At the HSE06 level, Fe on the Ga site complexed with interstitial N (Fe_Ga–N_i) in wurtzite GaN (charge +1, spin 5/2, about C1 symmetry) (remark: a state with opposed spins is lower; not HSE06's ground state) shows a net spin on all the Fe atoms of 3.75 electrons, a net spin on all the Ga atoms of 0.13 electrons and a net spin on all the N atoms of 1.12 electrons.